Simulation summary

* GaP [F-43m, cubic], recoil event initiated on the gallium sublattice, primary knock-on atom with 4 bonds to P, initial velocity along [0.27 -0.77 1], 48° from head-on with a bonded neighbor, aimed 0.9 Å wide of the Ga atom 3.8 Å ahead, 144-atom system at 0 K: r²SCAN molecular dynamics (remark: not checked against measurements; from the kinematics of one head-on collision with a free atom) threshold H ion energy for any lasting displacement damage 222 eV, threshold He ion energy for any lasting displacement damage 60.9 eV, threshold B ion energy for any lasting displacement damage 26.9 eV, threshold F ion energy for any lasting displacement damage 18.6 eV, threshold Ar ion energy for any lasting displacement damage 13.5 eV, threshold As ion energy for any lasting displacement damage 12.5 eV
* GaN [P63mc, hexagonal], recoil event initiated on the nitrogen sublattice, wurtzite-type, 192-atom supercell at 0 K, recoil atom 4-fold coordinated by Ga, moving toward one bonding partner ~3° off their bond axis, 3° from head-on with a bonding partner, polar angle 71° from c, Ga atom 1.9 Å along the launch line and 0.1 Å off it: r²SCAN molecular dynamics (remark: not checked against measurements; from the kinematics of one head-on collision with a free atom) threshold H ion energy for any lasting displacement damage 113 eV, threshold He ion energy for any lasting displacement damage 41.1 eV, threshold B ion energy for any lasting displacement damage 28.9 eV, threshold F ion energy for any lasting displacement damage 29.1 eV, threshold Ar ion energy for any lasting displacement damage 36.9 eV, threshold As ion energy for any lasting displacement damage 53.5 eV